First-principles data

* Pb3Mg2S5 (No. 166): DFT (LDA) atomic volume 21.7 Å³ per atom